Computed values

With r2SCAN+rVV10, we obtain for the HBr/GaSb(110) adsorption system with a bare substrate (coverage 0.63 per nm², intact) (remark: at best metastable, as a reacted form is lower in r2SCAN+rVV10) a deformation energy of the surface of 0.02 eV, an E(adsorbate in adsorbed geometry) − E(relaxed free adsorbate) of 0.00 eV, an interaction energy of the deformed adsorbate and surface of -0.37 eV, a nonlocal dispersion component of E_ads of -0.15 eV, an adsorption-induced change in zero-point energy of 0.03 eV and a highest-frequency harmonic mode of the adsorbate of 2544 cm-1.

With r2SCAN+rVV10, we obtain for O3 on fluorinated α-Al2O3(1-102), terminal F density 8.2 nm⁻², bridging F density 8.2 nm⁻² (coverage 0.82 per nm², intact) (remark: the surface is metastable, as it has a lower form; a bond of the surface opens) a deformation energy of the surface of 0.72 eV, an E(adsorbate in adsorbed geometry) − E(relaxed free adsorbate) of 0.16 eV, an interaction energy of the deformed adsorbate and surface of -1.85 eV, a nonlocal dispersion component of E_ads of -0.14 eV, an adsorption-induced change in zero-point energy of 0.06 eV and a highest-frequency harmonic mode of the adsorbate of 1439 cm-1.

With r2SCAN+rVV10, we obtain for OH on F-terminated TiN(111), with a full F layer occupying the next N layer's sites (coverage 1.08 per nm², intact) (remark: an idealized termination; at best metastable, as a reacted form is lower in r2SCAN+rVV10; a bond of the surface opens) a deformation energy of the surface of 2.46 eV, an E(adsorbate in adsorbed geometry) − E(relaxed free adsorbate) of 0.01 eV, an interaction energy of the deformed adsorbate and surface of -5.89 eV, a nonlocal dispersion component of E_ads of -0.16 eV, an adsorption-induced change in zero-point energy of 0.15 eV and a highest-frequency harmonic mode of the adsorbate of 3754 cm-1.

With r2SCAN+rVV10, we obtain for ZnEt2 adsorbed on GaAs(110), with one OH on each top Ga and one H on each top As (coverage 0.74 per nm², intact) (remark: the surface is metastable, as it has a lower form) a deformation energy of the surface of 0.09 eV, an E(adsorbate in adsorbed geometry) − E(relaxed free adsorbate) of 0.18 eV, an interaction energy of the deformed adsorbate and surface of -1.15 eV and a nonlocal dispersion component of E_ads of -0.38 eV.

Calculations on InMe3 adsorbed on hydroxylated tetragonal SrTiO3(001), SrO-ended, with 3.3 OH that bridge two Sr and 3.3 lattice OH per nm² (coverage 0.83 per nm², intact) with r2SCAN+rVV10 (remark: the real surface's reconstruction is left out; the surface is metastable, as it has a lower form; a bond of the surface opens) yield a deformation energy of the surface of 0.34 eV, an E(adsorbate in adsorbed geometry) − E(relaxed free adsorbate) of 0.30 eV, an interaction energy of the deformed adsorbate and surface of -2.41 eV and a nonlocal dispersion component of E_ads of -0.51 eV.

With r2SCAN+rVV10, we obtain for GaEt3 adsorbed on Si(111), with one Cl on each top Si atom (coverage 0.87 per nm², intact) a deformation energy of the surface of 0.00 eV, an E(adsorbate in adsorbed geometry) − E(relaxed free adsorbate) of 0.00 eV, an interaction energy of the deformed adsorbate and surface of -0.52 eV and a nonlocal dispersion component of E_ads of -0.38 eV.

With r2SCAN+rVV10, we obtain for acetylacetone (enol) adsorbed on bare Nb(110) (coverage 0.81 per nm², intact) (remark: at best metastable, as a reacted form is lower in r2SCAN+rVV10) a deformation energy of the surface of 0.36 eV, an E(adsorbate in adsorbed geometry) − E(relaxed free adsorbate) of 4.32 eV, an interaction energy of the deformed adsorbate and surface of -8.20 eV and a nonlocal dispersion component of E_ads of -0.66 eV.

Calculations on H2Se precursor or reactant on an unpassivated monoclinic HfO2(-111) surface (coverage 0.76 per nm², intact) with r2SCAN+rVV10 (remark: at best metastable, as a reacted form is lower in r2SCAN+rVV10) yield a deformation energy of the surface of 0.21 eV, an E(adsorbate in adsorbed geometry) − E(relaxed free adsorbate) of 0.01 eV, an interaction energy of the deformed adsorbate and surface of -0.92 eV, a nonlocal dispersion component of E_ads of -0.24 eV, an adsorption-induced change in zero-point energy of 0.06 eV and a highest-frequency harmonic mode of the adsorbate of 2410 cm-1.

Calculations on AsH3 on C-type (bixbyite) Y2O3(111) after fluorination to 3.1 bridging F per square nanometre (coverage 0.52 per nm², intact) with r2SCAN+rVV10 yield a deformation energy of the surface of 0.03 eV, an E(adsorbate in adsorbed geometry) − E(relaxed free adsorbate) of 0.02 eV, an interaction energy of the deformed adsorbate and surface of -0.56 eV, a nonlocal dispersion component of E_ads of -0.15 eV, an adsorption-induced change in zero-point energy of 0.05 eV and a highest-frequency harmonic mode of the adsorbate of 2255 cm-1.

With r2SCAN+rVV10, we obtain for SiMe3Cl adsorbed on AlN(10-10), with one F on each top Al and one H on each top N (coverage 1.08 per nm², intact) a deformation energy of the surface of 0.03 eV, an E(adsorbate in adsorbed geometry) − E(relaxed free adsorbate) of 0.02 eV, an interaction energy of the deformed adsorbate and surface of -0.65 eV and a nonlocal dispersion component of E_ads of -0.33 eV.

Calculations on CHF3 on C-type (bixbyite) In2O3(111) after fluorination to 3.4 bridging F per square nanometre (coverage 0.56 per nm², intact) with r2SCAN+rVV10 yield a deformation energy of the surface of 0.03 eV, an E(adsorbate in adsorbed geometry) − E(relaxed free adsorbate) of 0.03 eV, an interaction energy of the deformed adsorbate and surface of -0.65 eV, a nonlocal dispersion component of E_ads of -0.22 eV, an adsorption-induced change in zero-point energy of 0.02 eV and a highest-frequency harmonic mode of the adsorbate of 3144 cm-1.

With r2SCAN+rVV10, we obtain for GaEt3 adsorbed on α-cristobalite SiO2(101) with 4.9 F per nm² (coverage 0.61 per nm², intact) a deformation energy of the surface of 0.01 eV, an E(adsorbate in adsorbed geometry) − E(relaxed free adsorbate) of 0.03 eV, an interaction energy of the deformed adsorbate and surface of -0.65 eV and a nonlocal dispersion component of E_ads of -0.38 eV.